At the HSEsol level, CaNiS2 [No. 63] (remark: doubtful) shows a calculated Eg (direct) of 1.124 eV.
At the DFT (PBEsol) level, half-Heusler VFeSb shows a calculated Eg (direct) of 0.976 eV.
At the HSE12s level, ZrSSe [No. 156] (+1% (0001) biaxial strain) shows a calculated Eg (direct) of 2.094 eV.
At the hybrid DFT (HSE06) level, MgLi2SiSe4 [No. 121] shows a calculated Eg (direct) of 3.460 eV.